Computed values

a shorted capacitor of tetragonal (P4mm) PbZr0.5Ti0.5O3 (001) between TiN(001) electrodes, 16 cation planes thick, ending in (Zr,Ti)O2 below and PbO above, ordered alloy, rock-salt TiN strained to fit the film, abrupt single-domain model, at the bottom electrode / r2SCAN+rVV10 (remark: this method missed its lab check; the electrode is strained by up to 5.5%; sensitive to spin; carriers spilled into the film in r2SCAN+rVV10, so barriers and fields reflect a pinned band edge, not the interface; electrons in the film probably pin an interface's barrier; includes any change in the interface's bonding) / change in electron barrier height on polarisation reversal (pointing away from the electrode minus towards it): 0.61 eV
Hf1 O4 Si1 (I41/amd, No. 141), Y_{Hf}–P_{Si} complex, charge -1, spin 1/2, about C1 symmetry, nucleus: Y with 8 O at 2.22 to 2.41 Å, part of the defect, 3.79 Å from the atom with the most spin / hybrid DFT (HSE06) (remark: this charge is never the stable one; the isotropic part lacks core polarization) / isotropic hyperfine constant a of yttrium-89: -1.01 MHz / anisotropic ⁸⁹Y hyperfine parameter b (A∥ = a + 2b): -0.10 MHz
dissociation of adsorbed HCOOH into HCOO* and H* on Ru(0001) carrying 0.6 p-cymene per nm², 1.59 nm² cell, cymene: p-cymene / harmonic transition-state theory on rev-vdW-DF2 (remark: this method missed its lab check on clean surfaces' barriers) / log10 of the rate constant of the forward reaction in s⁻¹ at 200 °C: 12.3 / log10 of the rate constant of the forward reaction in s⁻¹ at 300 °C: 12.5 / log10 of the rate constant of the forward reaction in s⁻¹ at 400 °C: 12.6 / log10 of the reverse rate constant in s⁻¹ at 300 °C, per site at unit coverages: 2.6
C (Fd-3m), Cd on C's site, net spin 2 μB at charge 0 and 1 μB at charge -1 / hybrid DFT (HSE06) / (0/−) level relative to the valence band maximum: 2.52 eV / (0/−) level's depth below the conduction band minimum: 2.77 eV
hydroxylated rutile SnO2(110) at terminal and bridging OH coverages of 4.7 and 4.7 per nm², reaction O-H* + O-Sn(OMe)3* → (O)2Sn(OMe)2* + MeOH (later ligand exchange; following O-H* + Sn(OMe)4 → O-Sn(OMe)3* + MeOH; the grafted Sn is bonded to one O and one OH of the surface), surface cell area 1.29 nm² / RPBE//r2SCAN+rVV10 (remark: not checked against measurements; sensitive to the slab's thickness; the starting surface has a lower form) / E_rxn to fully separated products: 0.36 eV / reaction energy including product desorption, at the best site found: 0.50 eV / E_rxn, adsorbed final state, no desorption: 0.28 eV / E_des of the gaseous product: 0.08 eV
4H-SiC (P63mc, No. 186), Ti_{Si}–Cl_{C} complex, 4H polytype, charge +2, spin 1/2, on the quasi-cubic site of C and the quasi-cubic site of Si, about Cs symmetry, nucleus: C with 3 Si at 1.82 to 1.85 Å and 1 Ti at 2.03 Å, 2.03 Å from the atom with the most spin, mean of 2 alike / hybrid DFT (HSE06) / smallest-magnitude principal value of the ¹³C hyperfine tensor: -3.12 MHz / ¹³C hyperfine principal value A2 (intermediate in magnitude): -9.61 MHz / largest-magnitude principal component of the carbon-13 HFC tensor: -12.0 MHz / core spin-polarisation contribution to the ¹³C Fermi contact term: -1.22 MHz
amorphous HfO2 on single-layer WSe2, Hf atom (bonded to 6 O at 1.97 to 2.48 Å; 4.8 Å from the defect's centre; 3.5 Å into the amorphous HfO2 from the interface) at an O vacancy with added H (charge +3; 0.9 Å into the amorphous HfO2 from the interface) in a stack / HSE06 on HSE06+D3(BJ) geometries (remark: one small model of the interface; includes a wider rearrangement of the stack; an unsure alignment; atoms move off their sites; the passivant doesn't stay bonded at the defect) / q_Hf (IAO, ground state): 1.55 e
protonolysis reaction SiH3N(CH3)2(g) + (CH3)3CNH2(g) → SiH3NHC(CH3)3(g) + HN(CH3)2(g) / ωB97M-V//ωB97X-D3(BJ) / ΔH of reaction at 298 K: 1.3 kJ/mol / reaction free energy ΔG at 100 °C and 1 bar: 2.6 kJ/mol / reaction free energy ΔG at 200 °C and 1 bar: 3.1 kJ/mol / reaction free energy ΔG at 300 °C and 1 bar: 3.7 kJ/mol / reaction free energy ΔG at 400 °C and 1 bar: 4.3 kJ/mol
gas-phase dissociation CrO2(OH)(OtBu) → CrO2(OH) + OtBu / r2SCAN-D4//ωB97X-D3(BJ) (remark: not checked against measurements; the double hybrid and the other functionals disagree) / bond dissociation energy D_0: 3.50 eV
amorphous In-Ga-Zn oxide (In:Ga:Zn = 3:1:1), Zn atom (bonded to 4 O; 3.67 Å from the defect) at an O vacancy (charge 0; the missing O was bonded to 3 In; nearest metals In at 1.7 Å, In at 1.9 Å, In at 2.0 Å, In at 3.6 Å and Zn at 3.7 Å) / HSE06 on r2SCAN geometries (remark: such values missed their lab check; a learned potential made the glass) / C_Q (e²qQ/h) of ⁶⁷Zn: 27.8 MHz
solid In2(mmp)2(Me)4, molecular crystal, sp. gr. P21/c, Z(primitive) = 2 / rev-vdW-DF2 (remark: this method missed its lab check on differences between like compounds; melting and decomposition are ignored; this method overstates metal-organics' vapor pressures, on average over tenfold; this functional's sublimation energies depend on the pseudopotentials) / log10 VP (Pa, 25 °C): -2.8 / log10 VP (Pa, 75 °C): 0.2 / log10 VP (Pa, 125 °C): 2.3 / log10 VP (Pa, 175 °C): 4.0 / sublimation temperature T_sub at a vapour pressure of 1 mmHg: 393 K
beta-Ga2O3 (C2/m), Be on Ga's site next to C on O's site, charge +1, at a 4-fold site of Ga, 4-fold site of Ga and a 3-fold site of O, C1 symmetry, local vibrational mode: the highest of 3, mainly a stretch of O-C / DFT (r2SCAN) / KE(defect C)/KE(mode): 0.59 / fractional contribution to the kinetic energy of the mode from one oxygen atom located 1.27 Å from the defect carbon: 0.40
BH3* decomposition to BH2* and H* on the (321) face of molybdenum carrying 1.8 acetylacetonate groups per square nanometer, 1.67 nm² cell, acac: acetylacetonate / optB88-vdW//rev-vdW-DF2 (remark: the same calculation in rev-vdW-DF2 missed its lab check on clean surfaces' barriers; the layer has a lower arrangement that the search missed; the clean surface's cell may differ in width) / ΔETS relative to the clean surface (gas-phase reference for both): -0.13 eV
GaN (wurtzite), Sr content 12.5% and Hf content 12.5% of cation sites, zero stress, single Ga36Sr6Hf6N48 SQS, homogeneous polarization switching via the nonpolar h-BN-like phase / DFT-PBEsol (remark: not checked against measurements) / activation barrier for ferroelectric switching: 302.8 meV per formula unit / energy of the polarization-reversed state with respect to the starting state, for a fixed dopant arrangement: -4.6 meV per formula unit / half of the polarisation reversal 2P_s along the c-axis: 118.3 μC cm⁻²
Mo1 P1 (P-6m2, No. 187), iridium diffusing by the vacancy mechanism, substitutional on the Mo site, paired with V_Mo / RPBE on r2SCAN geometries (remark: not checked against measurements; a structure wasn't relaxed in its final electronic state) / vacancy–solute binding energy, positive for attraction: 0.30 eV
gallium zinc oxide (amorphous, 1 Ga per 5 Zn), O atom (bonded to 4 Zn; 3.37 Å from the defect) at an O vacancy (charge +2; the missing O was bonded to 1 Ga and 3 Zn; nearest metals Zn at 1.8 Å, Zn at 2.1 Å, Zn at 2.3 Å, Ga at 2.5 Å and Zn at 3.2 Å) / DFT (r2SCAN) (remark: not checked against measurements; a learned potential made the glass; without the cell's charged background, about 0.2 eV higher per unit of positive charge; with the core hole its sign may differ) / initial-state contribution to the O 1s binding energy shift from the average over O atoms in the defect-free film: 0.23 eV / change in the atom's initial-state O 1s binding energy on introducing the defect: 0.41 eV
hydroxylated hexagonal La2O3(0001) with a surface OH concentration of 10.0 × 10¹⁴ cm⁻², surface O atom (bonded to 2 La, and to Zr of the adsorbate; 0.3 Å below the adsorbate-free surface's top heavy atom) beside the adsorbed product of the step O-H* + Zr(NMe2)4 → O-Zr(NMe2)3* + HNMe2, at a coverage of 0.83/nm² / HSE06 ΔSCF on r2SCAN+rVV10 geometries (remark: its lab check passed, but had no case like this; one of several forms of this termination; the surface is metastable, as it has a lower form; the substrate's O line converged slowly; the product may have lower forms; a little less sure, as it converged slowly) / EB(O 1s) − EB(substrate O 1s): 0.27 eV
zinc blende GaN co-doped with 12.5% Sr and 12.5% Sn on the cation sites, zero pressure, one Ga36Sr6Sn6N48 SQS / DFT (LDA) (remark: the same calculation in HSE06 missed its lab check) / theoretical bandgap energy (counting any defect levels): 0.43 eV
cubic Y2O3, N_{O}–Ca_{Y} complex, charge +2, spin 1, on the Y site with 6 O at a mean 2.28 Å, about C1 symmetry, nucleus: Y with 5 O at 2.13 to 2.28 Å and 1 N at 2.67 Å, 2.67 Å from the atom with the most spin / hybrid DFT (HSE06) (remark: the isotropic part lacks core polarization) / isotropic hyperfine constant a of yttrium-89: -3.03 MHz / anisotropic ⁸⁹Y hyperfine parameter b (A∥ = a + 2b): -1.14 MHz
isolated slab with 6 metal-atom layers built from bulk ferroelectric Pca21 HfO2 in the (100) orientation, polar axis along c, 1×2 supercell, clean surfaces, 2 Nd substituting for Hf in the outermost cation layer, 1 O vacancy, both per 51 Å² supercell / LDA on r2SCAN+rVV10 geometries (remark: not checked against measurements; the doped film is only metastable; includes a lasting rearrangement of the host) / solution energy of Nd taking up hexagonal Nd2O3 and giving off monoclinic HfO2: -0.387 eV per Nd / Δ(E_vac,near − E_vac,far) on doping (faces near to and far from the dopants): -0.98 eV
SiFI3(a) → SiI3(a) + F(a) on the Si-terminated (110) face of Mo5Si3 / harmonic transition-state theory on r2SCAN+rVV10//rev-vdW-DF2 (remark: the same calculation in rev-vdW-DF2 missed its lab check on barriers; the path may rise further; only an estimate, as no saddle converged; further bonds break past the saddle) / log10 of the rate constant of the forward reaction in s⁻¹ at 200 °C: 11.8 / log10 of the rate constant of the forward reaction in s⁻¹ at 300 °C: 11.9 / log10 of the rate constant of the forward reaction in s⁻¹ at 400 °C: 11.9 / log10 of the reverse rate constant in s⁻¹ at 300 °C, per site at unit coverages: 3.1 / log10 of the reactive sticking probability at 300 °C: 0.0
Sn adatom on a free-standing 1T-HfSe2 monolayer with a nearest-neighbour Se divacancy across the layer, one vacancy in the top and one in the bottom face / HSE06+rVV10 on r2SCAN+rVV10 geometries (remark: not checked against measurements; may not be converged; the empty opening is metastable; assumes that the spin changes freely; leaving the opening costs more) / through-plane migration barrier across the sheet from the landing site: 0.22 eV / through-sheet diffusion barrier from the deepest site: 0.43 eV
reaction TaH3(NH3)Cp2* → TaH2(NH3)Cp2* + H* on N-terminated ε-TaN(10-11) / rev-vdW-DF2 (remark: this method puts whole depositions too far uphill; an adsorbate's ring lies on the surface, and has nearly left its metal) / ΔE_rxn (species adsorbed separately): -1.45 eV
perovskite-type BaZrO3 co-doped on the Zr sublattice with 1 Mg and 2 Nb per 8 formula units, lowest-energy configuration found, relaxed to zero stress, space group P4/m / r2SCAN+rVV10 (remark: not checked against measurements; its symmetry isn't settled) / oxygen character of the valence-band-edge states: 0.98 / relative contribution of Nb orbitals to the CB edge: 0.51 / relative contribution of Zr orbitals to the CB edge: 0.37 / relative contribution of O orbitals to the CB edge: 0.09
amorphous HfO2 with 6.7 OH per nm², etch step *Hf + *OH + HF(g) + NH3(g) → *Hf-F + H2O(g) + NH3(g) (HF turning OH into H2O, with NH3 as the proton's relay), 1.19 nm² cell / r2SCAN+rVV10 (remark: not checked against measurements; a better way to the gas may need less; a higher saddle may lie on the way; one patch of a glass that a learned potential made; the saddle covers only a later part of the step) / max_(i<j) (Ej − Ei) along the reaction path, including desorption: 2.05 eV
As_Ga close to the Al2O3–In0.5Ga0.5As(001) interface, In0.5Ga0.5As As-terminated, In0.5Ga0.5As side of interface 2, 5.4 Å in, lower (001) face of In0.5Ga0.5As with As termination against Al2O3, 4 As first neighbours / HISS (remark: one site in one model; not converged with the cell's size; the same calculation in HSE06 missed its lab check) / Hubbard U of the defect level, U_eff, with q = -1 as the middle charge state: -0.36 eV
hydroxylated anatase TiO2(001), with 4.7 terminal OH per nm², reaction O-H* + TiCp2Cl2 → O-Ti(C5H5)2Cl* + HCl (first ligand exchange), 1.28 nm² cell / RPBE//r2SCAN+rVV10 (remark: not checked against measurements) / E_ads before reaction (negative = bound): -0.06 eV / net reaction energy including product desorption, from separated reactants to separated products: 0.71 eV / reaction energy from separated reactants to adsorbed products, before desorption: 0.92 eV / E_des of the gaseous product: -0.21 eV
monoclinic ZrO2 (P21/c), Y on Zr's site next to interstitial H, charge +1, spin 1/2, about C1 symmetry, nucleus: O with 2 Zr at 2.08 to 2.13 Å, 1 O at 2.31 Å and 1 Y at 2.47 Å, with the most spin / hybrid DFT (HSE06) (remark: a lower, rearranged state exists) / oxygen-17 hyperfine interaction tensor eigenvalue closest to zero: 25.0 MHz / ¹⁷O HFC principal value Aii (second largest in magnitude): 26.7 MHz / largest-magnitude principal value of the ¹⁷O hyperfine tensor: -222 MHz / core contribution to the ¹⁷O Fermi contact term: 71.1 MHz
Si(100)-(2×1), with one Br on each dimer atom, removal of one surface atom as SiBr(g), 1.18 nm² cell / rev-vdW-DF2//r2SCAN+rVV10 (remark: not checked against measurements; an upper bound) / energy of removal at the most favourable site found, using surface ligands where any are needed: 5.69 eV
gaseous ZrMe3, name: trimethylzirconium / G0W0@ωB97X-D3(BJ)//ωB97X-D3(BJ) (remark: not checked against measurements) / vertical ionization energy from occupied level 7 (counted from the HOMO, degenerate levels as one): 36.1 eV / vertical ionization energy from occupied level 8 (counted from the HOMO, degenerate levels as one): 36.6 eV
chromium adatom on rhenium (0001) / r2SCAN+rVV10 (remark: this method missed its lab check on barriers; functionals disagree on its spin) / adatom migration barrier for hopping in the most favourable direction: 0.094 eV
cubic GaAs, H_{i}–O_{As} complex, total magnetic moment 0 μB for q = +2 and 1 μB for q = +1 / HSE06 + one-dimensional multiphonon theory (remark: one charge is never the lowest (negative U); one vibration describes it poorly; such values missed their lab check badly, and real capture can be far faster) / σp(T = 300 K) for direct multiphonon capture of a hole at a defect of charge +1: 1.9e-15 cm² / σp(T = 150 K) for direct multiphonon capture of a hole at a defect of charge +1: 1.5e-15 cm² / σp(T = 450 K) for direct multiphonon capture of a hole at a defect of charge +1: 1.8e-15 cm² / hole capture coefficient Cp at 300 K by direct multiphonon capture, initial charge state +1: 2.8e-08 cm³/s / apparent activation energy Eσ for hole capture at charge +1, from the cross-section near 300 K: 0.00 eV